- bare Ru(0001) surface, band of the bend of CH bonded to two C and Ru (mixed with the rock of CH3 bonded to C; the 3rd highest in wavenumber of 4 such; 2 modes per cell) at the reacting site after the step Cu(acac)2 → Cu(acac)* + acac*, A_cell = 1.0 nm²: r2SCAN+rVV10 (remark: such values missed their lab check in r2SCAN+rVV10; the product may have lower forms) harmonic vibrational frequency (intensity-weighted average) 917 1/cm
- amorphous W64B20N16 with one W atom replaced by Ga, site-averaged: r²SCAN (remark: not checked against measurements; a learned potential made the glass) E_sub (vs. bulk Ga and bulk W) 0.90 eV
- a-SiO2 surface, OH coverage 4.1 nm⁻², etch step (*O)2SiF2 + HF(g) + NH3(g) → (*O)SiF3 + *OH + NH3(g) (HF breaking the Si-O back bond, with NH3 as the proton's relay), site with one Si atom initially bonded to two F (1.58, 1.58 Å) and two O (1.59, 1.61 Å), 1.45 nm² surface cell: rev-vdW-DF2//r2SCAN+rVV10 (remark: r2SCAN+rVV10 missed its lab check on barriers; a barrierless path may exist; a better way to the gas may need less; a higher saddle may lie on the way; one patch of a glass that a learned potential made; one site of one small amorphous model; the reference surface relaxed to a lower form; the saddle covers only a later part of the step; the surface is metastable, as it has a lower form) maximum energy climb along the path through desorption, from any state to a later one 1.56 eV
- silicon (100)-(2×1) whose dimers each carry one OH and one hydrogen, with all OH on one side of the row, recoil ejection of Si from the surface, one trajectory following a 14.11 eV push of Si directly away from the surface along its normal, 4 Si-Si bonds holding it, 3.26 Å beneath the uppermost atom, 1.18 nm² cell at 0 K: r2SCAN molecular dynamics E_kin,⊥ of the Si atom at 5.57 fs 12.49 eV, E_kin,⊥ of the Si atom at 11.74 fs 9.40 eV, E_kin,⊥ of the Si atom at 17.58 fs 7.36 eV, E_kin,⊥ of the Si atom at 25.47 fs 5.43 eV, E_kin,⊥ of the Si atom at 34.33 fs 4.33 eV, E_kin,⊥ of the Si atom at 44.18 fs 3.69 eV
- zinc-blende cadmium telluride (space group F-43m, cubic), point defect Be_Cd, using elemental reference phases for the atomic chemical potentials: r2SCAN+rVV10 with HSE06 band edges (remark: not checked against measurements) ΔHf (EF = E_VBM + Eg/2) 0.44 eV, energetically most favorable charge state, Fermi level halfway between VBM and CBM 0.00 e
- [Pd(C3H3O4)(H2O)3]+ in aqueous media, square planar, singlet, ligand bound by 1 carboxyl O, protonated at carboxyl O; ligand, in any protonation state: malonate: ωB97M-V/SMD//B3LYP-D4 with no outer waters IAO net charge q(Pd) 1.06 e, IAO charge of malonate -0.60 e, mean net charge per inner-sphere water molecule in the intrinsic atomic orbital basis 0.18 e, most positive IAO partial charge among the hydrogen atoms 0.452 e
- reaction of W(CH3)4(OH)2 with H2O to form W(CH3)3(OH)3 and CH4 in the gas phase: transition-state theory with Eckart tunneling on ωB97M-V//ωB97X-D3(BJ) (remark: this method missed its lab check on rates) high-pressure-limit log₁₀(reaction efficiency per collision) at 100 °C -12.4, high-pressure-limit log₁₀(reaction efficiency per collision) at 200 °C -10.9, high-pressure-limit log₁₀(reaction efficiency per collision) at 300 °C -9.9, high-pressure-limit log₁₀(reaction efficiency per collision) at 400 °C -9.1
- amorphous InGaZnO4, reaction Ga-O + NH3 → Ga-NH2 + H-O of one molecule with one Ga-O bond, mean over 3 typical bonds: PBE0-D3(BJ) on r2SCAN+rVV10 geometries (remark: the same calculation in r2SCAN+rVV10 missed its lab check on reaction energies; a learned potential made the glass; the search is unsure in glasses with a metal; at some sites the attacked bond doesn't fully break; at some sites it includes a lasting rearrangement of the glass) product-state energy with the free molecule plus empty glass as the zero of energy (negative = more stable) 1.81 eV
- amorphous indium-gallium oxide (2:1 In:Ga), O atom (bonded to 3 In and 1 Ga at 1.86 to 2.56 Å), undefected host, quenched structure no. 3: HSE06 on r2SCAN geometries (remark: such values missed their lab check; a learned potential made the glass) ¹⁷O quadrupole coupling C_Q (eQV_zz/h) 4.41 MHz
- In-Ga-Zn oxide (amorphous, 2:1:3 metal atomic ratio), In atom (neighbours O at 2.15, 2.17, 2.23, 2.24 and 2.26 Å; H at 1.74 Å; nearest metal Zn at 3.00 Å; 1.74 Å from the defect) at an O vacancy holding one H (charge -1; as H on metal; the missing O was bonded to 1 In, 1 Ga and 1 Zn; nearest metals Zn at 1.7 Å, Ga at 1.7 Å, In at 2.3 Å, In at 2.8 Å and Zn at 3.2 Å): r²SCAN (remark: such values missed their lab check, which had only other elements; a learned potential made the glass; it may ionize in a larger cell; metals trap two of the electrons, and in HSE06 such forms are almost never as stable as charge +1) quadrupole coupling constant C_Q of ¹¹⁵In -335 MHz, quadrupolar asymmetry parameter ηQ 0.31
- fragmentation of surface-bound Mo(NH3)P(PF3)2 into surface-bound Mo(NH3)P(PF3) and PF3 on the (001) face of beta-Mo2N terminated by molybdenum and nitrogen: optB88-vdW//rev-vdW-DF2 (remark: the same calculation in rev-vdW-DF2 missed its lab check; only an estimate, as no saddle converged) activation energy from the adsorbed reactant 1.11 eV
- Si0.5Ge0.5(100)-(2×1), with one Cl on each dimer atom, one impact of a neutral 15 eV Ar atom, incident along the normal, on a line that passes 0.53 Å from Cl 2.0 Å above the top and 1.22 Å from Ge at the top, slab at 0 K: r2SCAN molecular dynamics (remark: one trajectory, not a mean) final KE of the retained atoms (t = 336 fs) 3.87 eV, increase in potential energy at the end of the 336 fs run 6.40 eV, final energy loss to the surrounding solid through damping after 336 fs 1.41 eV
- beta-silicon nitride (space group P63/m, hexagonal), Vac_N–H_i complex, on N bonded to 3 Si at 1.74 Å on average, magnetization 0 μB per cell at charge -2 and 1 μB per cell at charge -3: DD-r2SCAN (remark: such values missed their lab check) vertical optical ionization energy, electron to the conduction band, initial charge state -3 1.90 eV, Eem^vert (h⁺ capture, initial q = -3) 5.05 eV
- amorphous indium-gallium oxide (1:1 In:Ga), O atom (bonded to 3 In; 2.61 Å from the defect) at an O vacancy with one H 3.7 Å away (charge -1; as H on metal; the missing O was bonded to 1 In and 2 Ga; the metals nearest to the vacant site are In at 1.5 Å, In at 2.0 Å, In at 2.4 Å, In at 3.3 Å and Ga at 3.3 Å): r²SCAN (remark: not checked against measurements; a learned potential made the glass; it may ionize in a larger cell; metals trap two of the electrons, and in HSE06 such forms are almost never as stable as charge +1; without the cell's charged background, about 0.2 eV higher per unit of positive charge; with the core hole its sign may differ) initial-state contribution to the O 1s binding energy shift from the average over O atoms in the defect-free film -0.24 eV, initial-state oxygen 1s core-electron binding energy minus that of the same atom without the defect -0.04 eV
- unsupported (001) nanosheet comprising 6 cationic layers of m-HfO2 (P21/c), (2×1) surface supercell, unpassivated, 1 Al_Hf + 1 F_O per 53 Å², dopants in the top cation layer: r2SCAN+rVV10 (remark: not checked against measurements; includes a lasting rearrangement of the host) mean Δ bond vector, doped vs undoped, in cation layer 1 from the dopant-side face 0.46 angstrom, mean Δ bond vector, doped vs undoped, in cation layer 2 from the dopant-side face 0.19 angstrom, mean Δ bond vector, doped vs undoped, in cation layer 3 from the dopant-side face 0.05 angstrom, mean Δ bond vector, doped vs undoped, in cation layer 4 from the dopant-side face 0.02 angstrom, mean Δ bond vector, doped vs undoped, in cation layer 5 from the dopant-side face 0.01 angstrom, mean Δ bond vector, doped vs undoped, in cation layer 6 from the dopant-side face 0.01 angstrom
- atomic H adsorbed on Al-terminated γ-TiAl(110) precovered with 17.5 F per nm², 1.37 nm² cell: rev-vdW-DF2 (remark: the surface itself rearranges; the layer has a lower arrangement that the search missed; the search may have missed a lower arrangement of the layer; may include a further rebuilding of the surface) Bader charge on the adsorbate (net) -0.81 e, change in surface work function after adsorption -0.02 eV, highest harmonic vibrational frequency of the adsorbate 1260 1/cm